With HISS, we obtain for MoTa2CO2 (space group Pm, no. 6) (same cell size and shape as Ta2MoCN2) a theoretical band gap of 0.00 eV.

With DFT-PBEsol, we obtain for TiZr2HfO8 (space group Pm, no. 6) a lowest optical phonon at the zone centre (negative if imaginary) of 18.38 cm⁻¹, a mean electronic relative permittivity of 3.412 and a long-wavelength refractive index (mean over directions) of 1.847.

Calculations on Co2IrAl3 (space group P4/mmm) with DFT-HSE06 yield a density of states within about 0.2 eV of the Fermi level of 0.213 states/eV per atom, a spin polarisation near the Fermi level of 17.23 %, a shear modulus (Hill average) of 120.0 GPa, a Young's modulus (Hill average) of 294.9 GPa, an elastic constant C11 of 345.9 GPa and an elastic constant C12 of 120.0 GPa.

Calculations on Cu3AsTe4 (space group P-43m, no. 215) (0.5 GPa) with LAK yield a volume of 27.9 Å³ per atom.

Calculations on RbBrF2 (space group R-3m, no. 166) (biaxial ε∥ = -0.75%, (0001) plane) with r²SCAN+D3(BJ) (remark: without LO-TO splitting) yield a highest zone-center phonon of 460 cm⁻¹.

With DFT-HSE06, we obtain for MoNbTi6Ge4 (space group C2/m, no. 12) a theoretical band gap of 0.00 eV.

Calculations on GaAu4Hf (space group Cmmm, no. 65) with DFT-r2SCAN yield a theoretical band gap of 0.00 eV.

Calculations on lithium orthoniobate (Li3NbO4) (space group I4/mmm, no. 139) with DFT-PBEsol yield a lattice constant a of 4.096 Å, a lattice constant c of 8.429 Å, a density of 4.173 g/cm³ and a mean distance to the nearest neighbour of 1.999 Å.

Calculations on AlGa2P2As (space group I-4m2, no. 119) with DFT-PBEsol yield a transverse speed of sound in a polycrystal of 3.437 km/s and an elastic Debye temperature of 411.8 K.

Calculations on Zn2YSi (space group Amm2, no. 38) with PET-OMat-S (machine-learned potential) yield a volume of 18.1 Å³ per atom.

With HSE06+D3(BJ), we obtain for Zr3HfSeTe7 (space group Pm, no. 6) a density of states within about 0.4 eV of the Fermi level of 0.183 states/eV per atom.

Calculations on KBr2 (space group C2/m, no. 12) (biaxial ε∥ = +3%, (100) plane) with DFT-r2SCAN yield a lowest optical phonon at the zone centre (negative if imaginary) of 29.73 cm⁻¹.

With PET-OMat-S (machine-learned potential), we obtain for HgBa4 (space group I4/m, no. 87) a lowest optical phonon at the zone centre (negative if imaginary) of 38.92 cm⁻¹.

With DFT-r2SCAN, we obtain for ordered W0.8Mo0.2 (space group P-1, no. 2) a lattice constant a of 3.172 Å, a lattice constant b of 5.242 Å, a lattice constant c of 5.246 Å, a density of 17.41 g/cm³, a mean distance to the nearest neighbour of 2.738 Å and a mean distance from Mo to its 8 nearest neighbours of 2.740 Å.

Calculations on ordered Cd0.25Zn0.75S (space group R3m, no. 160) with DFT-PBEsol yield a volume of 20.5 Å³ per atom.

Calculations on RuNb3TaN5 (space group P3m1, no. 156) with DFT-PBEsol yield a density of 9.906 g/cm³, a mean distance to the nearest neighbour of 2.172 Å, a lattice constant a of 2.932 Å, a lattice constant c of 14.20 Å and a mean distance from the Ru site to its 6 nearest neighbours of 2.290 Å.

Calculations on fluorite-type Sn2Pt with MS-B86bl yield a theoretical band gap of 0.00 eV.

Calculations on Sr2SiF8 (space group C2/m, no. 12) (+3% [001] uniaxial strain) with DFT-r2SCAN yield a volume of 14.3 Å³ per atom.

Calculations on Zn2Pt2Si (space group P-3m1, no. 164) with DFT-PBEsol yield a phonon-limited resistivity at 300 K of 12.9 μΩ cm.

Calculations on calcium zirconate (CaZrO3) (space group R3c, no. 161) with DFT (LDA) (remark: without LO-TO splitting) yield a highest zone-center phonon of 782 cm⁻¹.

Calculations on Au3Rh (space group Pm-3m, no. 221) with DFT-PBEsol yield a volume of 16.1 Å³ per atom.

With HSE06+BSE, we obtain for HgSr2O2Br2 (space group C2/m, no. 12) a binding energy of the lowest direct exciton of 1.033 eV, an energy of the lowest bright exciton of 4.277 eV and a refractive index at 589 nm with excitons of 2.120.

With AM05, we obtain for MnPt (space group Pmma) a magnetic moment of 0.00 μB per atom.

With DFT-r2SCAN, we obtain for RhIrBaC2 (space group I-4m2, no. 119) (same cell size and shape as BaIrRhB2) (remark: doubtful) a resistivity times mean free path, ρλ (along c) of 30.47 10⁻¹⁶ Ω m².

With DFT-PBEsol, we obtain for HgLi2SiS3Se (space group Cm, no. 8) (remark: without LO-TO splitting) a highest zone-center phonon of 519 cm⁻¹.

Calculations on Pt2RbKCs2C4 (space group Cm, no. 8) with DFT-PBEsol yield an elastic Debye temperature of 198.1 K.

With DFT-r2SCAN, we obtain for ordered BaGa0.5Al0.5 (space group R3m, no. 160) (+4.5% (0001) biaxial strain, out-of-plane dimension fixed) (remark: without LO-TO splitting) a highest zone-center phonon of 251 cm⁻¹.

Calculations on Sn2AsSe (space group R-3m, no. 166) with DFT-HSE06 yield a lowest optical phonon at the zone centre (negative if imaginary) of -41.58 cm⁻¹.

Calculations on Sr2PI (space group P-3m1) with DFT-r2SCAN (remark: doubtful: two programs disagree under PBEsol) yield a mean lattice thermal conductivity at 300 K of 1.350 W/(m K), a lattice thermal conductivity across the c axis at 300 K of 1.584 W/(m K), a lattice thermal conductivity along the c axis at 300 K of 0.882 W/(m K) and a mean lattice thermal conductivity at 300 K with a single isotope of each element of 1.351 W/(m K).

With DFT-HSE06, we obtain for LiCu3TiTe4 (space group P-43m) (+3% biaxial strain in the (111) plane) a lowest optical phonon at the zone centre (negative if imaginary) of 56.04 cm⁻¹.

With TASK, we obtain for CsRbCa2Sb2 (space group P4mm) (remark: doubtful) a hole mass (harmonic mean over directions) of 3.261 m_e.

With r²SCAN+D3(BJ), we obtain for monochlorosilane (SiH3Cl) (space group Cmc21, no. 36) (4 GPa) a volume of 12.4 Å³ per atom.